DFT results

DFT (r2SCAN) gives the (101) surface of Sm2Ir2Ga (space group Immm) an E_surf of 1.3 J m⁻². r²SCAN+rVV10 predicts that a (100) slab of AgAsSe (space group Pnma) has an E_surf of 0.4 J m⁻². DFT (r2SCAN) gives a (111) slab of BaSe₂S (space group P4̄2₁m) an E_surf of 0.4 J m⁻². DFT (r2SCAN) predicts that a (0001) slab of 1T-PdSe₂ (space group P3̄m1) has an E_surf of 0.1 J m⁻². DFT (r2SCAN) gives a (101) slab of lanthanum niobium nitride LaNbN₂ (space group Pnma) an E_surf of 1.4 J m⁻². DFT (r2SCAN) predicts that a (101̄1) slab of praseodymium silver telluride PrAg₃Te₃ (space group R3̄) has an E_surf of 0.3 J m⁻². r²SCAN+rVV10 gives the (100) surface of BiRhTe (space group P213) an E_surf of 1.0 J m⁻². DFT (r2SCAN) predicts that a (2̄11) slab of V-Mo compound V₂Mo₁₃ (space group P1̄) has an E_surf of 3.1 J m⁻². r²SCAN+rVV10 predicts that a (0001) slab of 1T-ZrTe₂ has an E_surf of 0.2 J m⁻². DFT (r2SCAN) gives the (10-11) surface of Ti5Ga4 (space group P63/mcm) an E_surf of 1.8 J m⁻². r²SCAN+rVV10 predicts that the (101) surface of CuAuInGaTe4 (space group I-4) has an E_surf of 0.4 J m⁻². r²SCAN+rVV10 gives a (145̄0) slab of Ta-W compound Ta₆W (space group R3̄) an E_surf of 3.0 J m⁻². r²SCAN+rVV10 predicts that the (11-1) surface of BiCuMo2O8 (space group C2/m) has an E_surf of 0.6 J m⁻². DFT (r2SCAN) predicts that a (103) slab of Li-Mg-Ag compound LiMgAg₃ (space group P4/mmm) has an E_surf of 0.9 J m⁻². DFT (r2SCAN) predicts that a (211) slab of Y-Ag-Tl compound Y₂AgTl (space group Fm3̄m) has an E_surf of 1.1 J m⁻². r²SCAN+D4 gives a (0001) slab of platinum sulfide PtS₂ (space group R3̄m) an E_surf of 0.1 J m⁻².